Calculated properties

U$_3$IrHg$_5$ (P$\bar{6}$2m) | PBE | theoretical band gap: 0.00 eV
CaEuTh2P4 (R-3m) | r2SCAN | theoretical band gap: 0.00 eV
Li$_2$CaSiS$_4$ (I$\bar{4}$2m) | HSE06 | theoretical band gap: 3.70 eV
HZO (P2$_1$) | DD-r2SCANH with spin-orbit coupling | theoretical band gap: 6.45 eV
Pb$_2$CdF$_6$ (P$\bar{6}$2m) | optB86b-vdW | theoretical band gap: 2.99 eV
SiBS$_4$ (P1) | HSE06 | theoretical band gap: 3.47 eV
RbLuO$_2$ (R$\bar{3}$m) | r2SCAN | theoretical band gap: 3.83 eV
HgSe (I41/acd) | HSE06 | theoretical band gap: 1.59 eV; vs measured: HgSe (F-43m): band gap = 0.0 eV (zero-gap material)
orthorhombic lithium superoxide | r2SCANh | theoretical band gap: 1.79 eV
RbLuHf2O6 (P-3m1) | HSE06 | theoretical band gap: 5.28 eV
Ti3Ru4As (P4/mmm) | r2SCAN | theoretical band gap: 0.00 eV
Au4BrCl3 (Pmm2) | r2SCAN+D4 | theoretical band gap: 1.93 eV
CaZnSbF (P4/nmm) | HSE06 | theoretical band gap: 0.93 eV
FeInCrF$_6$ (I$\bar{4}$m2) | r2SCAN+U | theoretical band gap: 1.74 eV
KAlTe2 (I4/mcm) | HSE06 | theoretical band gap: 2.48 eV
Mn$_2$FePd$_5$As (I$\bar{4}$m2) | r2SCAN | theoretical band gap: 0.00 eV